DFT results

Compound  Symmetry  Case  Theory  Remark  Surface energy per unit area [J/m^2]
rhombohedral Ni2LaSi  R-3m, no. 166  (11-20) facet, thickness t = 4.0 Å  DFT-PBE  doubtful: it includes the strain energy of another functional's geometry  1.43